Calculated properties

r2SCAN meta-GGA run on Pt₂Co₃Fe [Cmmm, no. 65], pH: 0 finished: r2SCAN adsorption potential U_ads(*OH) = -0.55 V, DFT-r2SCAN electrosorption valency of *OH = -1.3